Simulation summary

Formula  Space group  Case  Theory  Remark  Result
HF2⁻ etching of the Si-H bond of the SiH(CH3)2-H cluster (model for H-rich SiC or SiCO) in water  -  3 further explicit waters, etchant at 1 mol/L, direct path with no adduct  DLPNO-CCSD(T)/CBS//B3LYP-D4 plus ωB97M-V/SMD solvation  this method missed its lab check; the change with temperature is unreliable  decadic logarithm of the Eyring–Polanyi rate per bond in s⁻¹ at 80 °C with etchant at 1 mol dm⁻³ -1.5
hexagonal Os  P6_3/mmc  in tension along [10-10], other stresses relaxed  DFT (r2SCAN)  past the first instability in r2SCAN  true stress at 15% tensile strain 53.1 GPa; true stress at 17.5% tensile strain 53.1 GPa; true stress at 20% tensile strain 51.3 GPa
reaction Mo(CH2CHCH2)Cp(CO)2* + O* → Mo(cyclo[CCHCHCHCH])(CH2CHCH2)(CO)2* + OH* on Mo(110) precovered with 4.6 O per nm²  -  1.75 nm² cell  optB88-vdW//rev-vdW-DF2  the same calculation in rev-vdW-DF2 missed its lab check on clean surfaces' barriers; the barrier may be too high, as the path starts above the reactants' lowest state; the clean surface's cell may differ in width  ΔEa,app (covered − clean), with gas-phase reference states 1.19 eV
tetragonal SrTiO3(001) in a reconstructed, hydroxylated SrO-terminated form with OH shared between two Sr and lattice OH, after adsorption of 3.3 HF nm⁻²  -  removal of one surface atom as H2O(g), 1.21 nm² cell  RPBE//r2SCAN+rVV10  not checked against measurements; an upper bound  energy of removal at the most favourable site found, using surface ligands where any are needed 0.57 eV
(101) surface of α-cristobalite SiO2 with a single-silanol density of 4.9 nm⁻²  -  O atom (in C9H17N2O3Zr; bonded to H and O; donating an H bond to O) of the adsorbed product of the step O-Zr(C5H5)(NMe2)2* + O3 → O-Zr(C5H5)(NMe2)(NMeCH2-OOOH)* (earlier: ZrCp(NMe2)3 binds at O-H and loses NMe2 as HNMe2), coverage 0.61 per nm²  PBEsol ΔSCF on r2SCAN+rVV10 geometries  its lab check passed, but had no case like this; the product may have lower forms; less sure, as electrons probably drifted into a level that the hole pulls down  O 1s core-level binding energy (CLBE, from the surface's pre-adsorption vacuum level, aligned to one measured peak) 539.00 eV; O 1s CLS relative to the substrate component 1.06 eV
α-Al2O3  -  lanthanum–lanthanum complex (La_Al–La_Al), charge -1, spin 1/2, about C1 symmetry, nucleus: O with 3 Al at 1.79 to 1.98 Å and 1 La at 2.20 Å, 2.2 Å from the atom with the most spin  hybrid DFT (HSE06)  -  ¹⁷O isotropic hyperfine coupling constant -44.3 MHz; ¹⁷O anisotropic HFCC A_aniso (A∥ = A_iso + 2A_aniso) -6.18 MHz; ¹⁷O nuclear quadrupole coupling e²Qq/h 3.74 MHz; electric field gradient asymmetry parameter 0.74; site spin magnetisation (Voronoi-cell integration) 0.095 electrons; integrated s spin density inside the atomic PAW sphere 0.005 electrons
Mo(110)/w-Al0.67Sc0.33N(0001)/Mo(110) capacitor in short circuit  -  8 cation planes thick, ordered alloy with zigzag chains of the rarer cation, at -2% biaxial strain, bcc Mo strained to fit the film, abrupt single-domain model  RPBE on r2SCAN+rVV10 geometries  the same calculation in HSE06 missed its lab check; the electrode is strained by up to 6.3%  Schottky barrier for electrons ΦBn (P away from the contact) 0.98 eV; Φn (P pointing toward the interface) 1.59 eV; depth of the valence-band maximum below the electrode Fermi level (P away from the interface) 2.27 eV; Φp (P pointing toward the interface) 1.65 eV
V_N–2H complex near the interface of Si3N4 on the polar Al0.25Ga0.75N faces  -  1.2 Å into the amorphous Si3N4 from interface 1, the metal face, (0001), of Al0.25Ga0.75N against Si3N4  TASK  one site in one model; shallow levels aren't counted; the defect moves or rebonds away from this site  stable charge state at the VBM of Al0.25Ga0.75N 3 e; favored charge state under n-type-limit conditions, EF = EC of Al0.25Ga0.75N -1 e
clean m-HfO2(001)  -  surface Hf atom (bonded to 5 O, and to F of the adsorbate; 0.9 Å below the adsorbate-free surface's top heavy atom) beside intact adsorbed WF6, coverage 0.95 per nm²  PBEsol ΔSCF on r2SCAN+rVV10 geometries  its lab check passed, but had no case like this; the surface is metastable, as it has a lower form; its calibration, in a metal, may not carry over; at best metastable, as a reacted form is lower; a bond of the surface opens; less sure for a transition metal in a compound  Hf 4f7/2 core-level binding energy (CLBE, from the surface's pre-adsorption vacuum level, aligned to one measured peak) 21.90 eV
aqueous conversion of [WO2(H3SiO4)2(OH)]⁻ (distorted trigonal bipyramidal, singlet, ligand bound by 2 O, protonated at O ×6) to [WO2(H3SiO4)2(OH)(H2O)]⁻ (octahedral, singlet, ligand bound by 2 O, protonated at O ×6)  -  balanced by liquid water; ligand, in any protonation state: silicate  PBE0-D3(BJ)/SMD//B3LYP-D4 with no outer waters  not checked against measurements  standard Gibbs energy change (ΔG°, 25 °C) 16.7 kJ/mol
a-InZnO (In:Zn = 1:3)  -  Zn atom (neighbours O at 1.90, 2.01 and 2.05 Å; H at 1.62 Å; nearest metal Zn at 2.97 Å; 1.62 Å from the defect) at an O vacancy holding one H (charge -1; as H on metal; the missing O was bonded to 2 In and 1 Zn; nearest metals Zn at 1.9 Å, In at 2.1 Å, In at 2.2 Å, Zn at 2.6 Å and Zn at 2.9 Å)  r2SCAN ΔSCF  not checked against measurements; a learned potential made the glass; it may ionize in a larger cell; metals trap two of the electrons, and in HSE06 such forms are almost never as stable as charge +1; without the cell's charged background, about 0.2 eV higher per unit of positive charge  zinc 2p core-level binding energy minus its mean value in the film without defects -0.06 eV
a-In–Ga–Zn–O with cation ratio In:Ga:Zn = 2:1:3  -  O atom (of a hydroxyl; neighbours Ga at 2.00 Å (which has 5 O), Zn at 2.04 Å (4 O), In at 2.35 Å (6 O); H at 0.974 Å; 0.97 Å from the defect) at interstitial H (charge +1; as a hydroxyl; nearest metals Ga at 2.4 Å, In at 2.5 Å, Zn at 2.6 Å, Zn at 2.7 Å and In at 3.2 Å), 1 eV broadening, energy scale calibrated to ZnO's measured peak  LAK with a full core hole on r2SCAN geometries  not checked against measurements; a learned potential made the glass; includes a lasting rearrangement of the glass  O K-edge absorption cross section at the 1st of 3 peaks 1.16 Mb; oxygen K-edge photoabsorption cross section at peak 2 of 3 0.82 Mb; O K-edge XANES intensity at the top of peak 3 of 3 (as a cross section) 0.73 Mb
copper substituted on an Mo site at the coincidence interface of tetragonal MoSi2(110) with Si-terminated 3C-polytype SiC(111)  -  one solute atom per 0.71 nm², matched at 4:9 surface cells, rotated by 0.1°, SiC strained by -2% and -2.3%  DFT (r2SCAN)  this method missed its lab check; an idealized interface, with no sites tried inside the SiC  Rice-Wang change in work of separation per solute atom, solute on the MoSi2 fracture surface (negative if embrittling) -0.88 eV; ΔW_sep (solute on the MoSi2 fracture surface) -0.20 J/m²
gas-phase IrH2F4···AlH3 adduct formed prior to ligand exchange to IrH3F3 and AlH2F  -  doublet  ωB97M-V//ωB97X-D3(BJ)  not checked against measurements; a species has a lower, rearranged form; strong spin-orbit coupling is left out  ΔH_298 with respect to the isolated reactants -204.9 kJ/mol
surface step MoCl5* + H* → MoCl4* + HCl* on the Mo/Si-terminated (110) surface of tetragonal MoSi2  -  -  RPBE//rev-vdW-DF2  this method puts whole depositions too far uphill  reaction energy at infinite separation of the adsorbed species 0.58 eV
hydroxylated anatase TiO2(001) surface (4.7 terminal OH/nm²)  -  C atom (in C3H8O2Ti; bonded to 3 H and C; one of 2 alike) of the adsorbed product of the step (O)2Ti(OiPr)2* + H2O → (O)2Ti(OH)(OiPr)* + iPrOH (earlier: Ti(OiPr)4 binds at O-H and loses OiPr as iPrOH, then the grafted group loses OiPr as iPrOH to another O-H), coverage 0.78 per nm²  PBEsol ΔSCF on r2SCAN+rVV10 geometries  not checked against measurements; the real surface's full reconstruction is left out; the product may have lower forms  core-level C 1s binding-energy shift (relative to C bonded to 3 H and C in gaseous Ti(OiPr)4) -0.37 eV
the reaction HBr* → Br* + H* on Si-terminated tetragonal WSi2(112) precovered with 6.4 Br per nm²  -  1.24 nm² cell  RPBE//rev-vdW-DF2  the layer has a lower arrangement that the search missed; the surface itself rearranges  apparent activation energy relative to the gas-phase reactant 1.07 eV; ΔEa,app (covered − clean), with gas-phase reference states 1.01 eV
trigonal Pt2Al3  P-3m1  free-standing 0.44 nm thick (10-10) film, 4 atomic layers, both faces Al-terminated, 300 K, current along [0001]  DFT (r2SCAN)  not checked against measurements; very sensitive to the Fermi level  ballistic conductance per unit width at E − EF = -0.2 eV 0.657 G₀/nm; ballistic conductance per unit width at E − EF = -0.1 eV 0.453 G₀/nm; ballistic conductance per unit width at E − EF = +0.1 eV 0.849 G₀/nm; ballistic conductance per unit width at E − EF = +0.2 eV 0.823 G₀/nm
gaseous MgCpCl⁻  -  doublet, anion of: chloro(cyclopentadienyl)magnesium  ωB97X-D3(BJ)  -  zero point energy (ZPE) 2.287 eV
O vacancy in the vicinity of the a-Al2O3/a-HfO2 interface  -  3.0 Å into the amorphous Al2O3 from interface 1, at a site bonded to 3 Al  HISS  one site in one model; shallow levels aren't counted; a lower structure may be missing  stable charge state at the VBM of amorphous HfO2 2 e; defect charge state with the Fermi level at the conduction band edge of amorphous HfO2 0.00 e
TiN(111), with a full layer of NH in the places of the next N  -  Cl atom (bonded to Al; accepting 2 H bonds from N; one of 3 alike) of intact adsorbed AlCl3, coverage 1.08 per nm²  r2SCAN ΔSCF on r2SCAN+rVV10 geometries  not checked against measurements; an idealized termination; a bond of the surface opens  Cl 2p3/2 BE shift (after adding the work function of the surface without adsorbates, reference: Cl attached to Al in AlCl3 vapor) -4.81 eV; Cl 2p3/2 BE shift, initial-state part (adsorbate-free surface WF added, reference: Cl bonded to Al in gas-phase AlCl3) -2.98 eV; Cl 2p3/2 BE shift due to final-state effects, referenced to Cl bound to Al in AlCl3 vapor (WF of the adsorbate-free surface added to the BE) -1.83 eV
bare Si0.25Ge0.75(001)-2×1  -  band of the symmetric Ge-H stretch of GeH3 bonded to Si (one mode per cell) at the reacting site after the step GeH4(g) → GeH3* + H* (at the two atoms of one dimer (bare Si and bare Si)), 2.5 nm² cell  r2SCAN+rVV10  not checked against measurements; the product may have lower forms  IR band intensity per simulation cell (electric field along the surface normal) 16 km/mol
non-crystalline InGaZnO4 formed by cooling at 270 kelvin per picosecond  -  O atom (bonded to 3 In and 1 Ga; 2.91 Å from the defect) at an O vacancy with one H 4.0 Å away (charge -1; as H on metal; the missing O was bonded to 2 In and 1 Ga; the metals nearest to the vacant site are Zn at 1.7 Å, In at 2.0 Å, In at 2.5 Å, Zn at 3.0 Å and Ga at 3.5 Å)  DFT (r2SCAN)  such values missed their lab check; a learned potential made the glass; it may ionize in a larger cell; metals trap two of the electrons, and in HSE06 such forms are almost never as stable as charge +1  ¹⁷O quadrupolar coupling constant C_Q 2.07 MHz; quadrupolar asymmetry parameter ηQ 0.39
freestanding (100)-oriented tetragonal Hf0.5Zr0.5O2 (P42/nmc) thin film with a thickness of 8 cation layers  -  indexed on a 3.6 × 3.6 × 5.2 Å cell, Hf and Zr in alternate planes, with 1 × (O replaced by NH) on each face per 37 Å² cell  r2SCAN+rVV10  not checked against measurements; it may have no barrier to the lower form; only metastable  mean cation–O bond length for 3-coordinate O at the surface 2.15 angstrom; average Bader charge on surface O atoms bonded to 3 cations -1.33 e; average bond length of surface OH bridging 2 metal atoms 2.30 angstrom; average q_Bader of surface OH bound to 2 cations -0.74 e